Crystal & Case & Functional & Remark & Result \\
\hline
a-SiO2 (4.1 Si-CH3/nm²) & reaction C-H* + RuO4 → C-(RuO4·H)*, surface cell area 1.45 nm² & ωB97M-V//r2SCAN+rVV10 & not checked against measurements; may include the release of crowding strain; one patch of a glass that a learned potential made; the slab may have a lower form & reaction energy before product desorption, relative to the separated reactants, with the surface annealed -2.30 eV \\
SiF3CH3(ads) on the mixed Mo–Si termination of tetragonal MoSi2(110) & - & detailed balance with unit sticking on r2SCAN+rVV10//rev-vdW-DF2 & the same calculation in rev-vdW-DF2 missed its lab check on binding energies & base-10 logarithm of the desorption rate constant in s⁻¹ at 200 °C 10.9; base-10 logarithm of the desorption rate constant in s⁻¹ at 300 °C 11.7; base-10 logarithm of the desorption rate constant in s⁻¹ at 400 °C 12.2 \\
baddeleyite-type hafnium dioxide & Mg(Hf), net spin moment: 2 μB for charge +2, 1 μB for charge +1 & hybrid DFT (HSE06) & the same atoms are lower as another defect; the host also self-traps holes; from an extrapolated curve; such barriers missed their lab check, and real ones can be far lower & classical h⁺ capture barrier (CCD curve crossing, q_initial = +1) 0.18 eV; nonradiative hole capture barrier in the Marcus approximation, charge state +1 before capture 0.20 eV \\
tantalum-doped β-Ga2O3 (C2/m) at a doping level of 9.5×10²⁰ cm⁻³ (2.5% of the gallium sites) & neutral dopant in a periodic supercell, site coordinated by 6 O, undoped r2SCAN lattice parameters, without SOC & DFT (r2SCAN) & the same calculation in HSE06 missed its lab check & EF − E_VBM 4.064 eV; blue shift of the absorption edge 1.105 eV; optical (conductivity) effective mass of electrons 0.438 m₀; unscreened free-carrier plasma energy 1.73 eV \\